Calculated properties

Q: What does DFT (r2SCAN) give for ordered BeGe₀.₅Si₀.₅N₂(101) in P-4m2 (remark: may be polar)?
A: The surface energy per unit area is 3.03 J m-2.

Task: estimate the DFT (r2SCAN) result for BaW₆Br₃Cl₁₁(01-15) in R3.
Answer: surface energy per unit area 0.21 J m-2

Task: estimate the r2SCAN+rVV10 result for the (001) face of yttrium beryllium germanide (YBeGe₂) in Cmcm.
Answer: surface energy per unit area 0.71 J m-2

Task: estimate the DFT (r2SCAN) result for the (130) surface of Mg4GeSi in Cmmm (remark: perhaps lowered by a distortion).
Answer: surface energy per unit area 0.68 J m-2

Task: estimate the DFT (r2SCAN) result for the (100) surface of SrAl2GeO6 in P21/c.
Answer: surface energy per unit area 1.17 J m-2

Task: estimate the DFT (r2SCAN) result for HgZnGeS₄(103) in I-4 (remark: may be polar).
Answer: surface energy per unit area 0.47 J m-2

Q: What does DFT (r2SCAN) give for ordered In₁.₅Ga₀.₅O₃(12-32) in R-3?
A: The surface energy per unit area is 1.40 J m-2.

Q: What does r2SCAN+rVV10 give for the (100) surface of InAl2Sb3 in P-4m2?
A: The surface energy per unit area is 0.68 J m-2.

Task: estimate the r2SCAN+rVV10 result for RbPbAt₃(21-31) in R3c (remark: perhaps lowered by a distortion).
Answer: surface energy per unit area 0.24 J m-2

Task: estimate the DFT (r2SCAN) result for ordered RbGa₀.₅Al₀.₅Sn₂(011) in P2₁.
Answer: surface energy per unit area 0.36 J m-2

Task: estimate the DFT (r2SCAN) result for the (10-17) face of yttrium thorium nitride (YTh₄N₅) in R-3m.
Answer: surface energy per unit area 1.28 J m-2

Task: estimate the DFT (r2SCAN) result for the (121) face of strontium platinum arsenide (Sr₂PtAs₂) in Immm.
Answer: surface energy per unit area 0.68 J m-2

Q: What does r2SCAN+rVV10 give for the (210) face of SiO(SeO₃) in Pna2₁ (remark: may be polar)?
A: The surface energy per unit area is 0.68 J m-2.

Task: estimate the DFT (r2SCAN) result for Cu₂ZnGeTe₄(111) in I-42m.
Answer: surface energy per unit area 0.41 J m-2

Task: estimate the DFT (r2SCAN) result for the (110) face of mercury vanadium oxide (Hg₃V₂O₆) in P-1.
Answer: surface energy per unit area 0.32 J m-2

Q: What does DFT (r2SCAN) give for ordered Ga₀.₅Al₀.₅F₃(010) in C2/m?
A: The surface energy per unit area is 0.91 J m-2.

Task: estimate the DFT (r2SCAN) result for the (001) face of gallium oxide chloride (GaOCl) in Pbca.
Answer: surface energy per unit area 0.02 J m-2

Task: estimate the DFT (r2SCAN) result for Hf₄Si₃AsTe₄(001) in P2₁/m.
Answer: surface energy per unit area 0.06 J m-2

Q: What does r2SCAN+rVV10 give for the (010) surface of NaCdBS3 in Cc?
A: The surface energy per unit area is 0.65 J m-2.

Task: estimate the r2SCAN+rVV10 result for ordered CdGeAs₁.₅P₀.₅(100) in C2.
Answer: surface energy per unit area 0.82 J m-2

Task: estimate the DFT (r2SCAN) result for ordered Mg₀.₈Hg₀.₂S(11-26) in R3m (remark: may be polar).
Answer: surface energy per unit area 0.76 J m-2

Q: What does DFT (r2SCAN) give for the (011) face of yttrium platinum oxide (Y₈Pt₈O₂₇) in Pmm2 (remark: may be polar)?
A: The surface energy per unit area is 1.48 J m-2.

Task: estimate the DFT (r2SCAN) result for Hf₃Sb₂O₉(112) in C2 (remark: perhaps lowered by a distortion).
Answer: surface energy per unit area 0.61 J m-2

Task: estimate the r2SCAN+rVV10 result for the (011) face of sulfuryl dichloride (SO₂Cl₂) in Fdd2.
Answer: surface energy per unit area 0.17 J m-2

Q: What does DFT (r2SCAN) give for the (100) face of rubidium calcium fluoride (Rb₆CaF₈) in Fm-3m?
A: The surface energy per unit area is 0.23 J m-2.

Q: What does DFT (r2SCAN) give for ordered BaZr₀.₇₅Ti₀.₂₅O₃(112) in I4mm?
A: The surface energy per unit area is 1.33 J m-2.

Q: What does DFT (r2SCAN) give for the (100) surface of pyrite-type CdSe2 in Pa-3?
A: The surface energy per unit area is 0.27 J m-2.

Q: What does DFT (r2SCAN) give for the (2-10) surface of Mg2Zr5O12 in P-1?
A: The surface energy per unit area is 1.17 J m-2.

Q: What does DFT (r2SCAN) give for Zn₂SnSi₂As₂Se(112) in P-4m2?
A: The surface energy per unit area is 0.69 J m-2.

Task: estimate the DFT (r2SCAN) result for orthorhombic neodymium borate(011).
Answer: surface energy per unit area 1.07 J m-2

Task: estimate the r2SCAN+rVV10 result for ordered Ge₀.₅Si₀.₅Se₂(100) in I-4.
Answer: surface energy per unit area 0.52 J m-2

Task: estimate the DFT (r2SCAN) result for the (110) face of ruthenium beryllium silicide (RuBeSi) in I4mm.
Answer: surface energy per unit area 1.97 J m-2